Computed values

crystal, space group, case, functional, remark, result
NaCu₄Se₄, P3̄m1, -, PET-OMat-S (machine-learned potential), -, volume 19.8 Å³ per atom
Y₆Bi₃TeSe₂, C2/m, -, r2SCAN+SOC, -, formation enthalpy -1.47 eV atom⁻¹
Cu₃AsSe₄, I4̄2m, "Cd-for-Cu substitution (site 1 of 2), 6.67% Cd substitution", LDA, "doubtful: the average over energy may be far from the value at the Fermi level itself, and can even change the other way", density of electronic states g(E) within roughly 0.4 eV on either side of the Fermi level 0.388 states/eV per atom
La₂BiTe(112̄0) slab, R3̄m, slab thickness = 6.9 Å, r2SCAN, -, density of electronic states g(E) within roughly 0.2 eV on either side of the Fermi level 0.457 states/eV per atom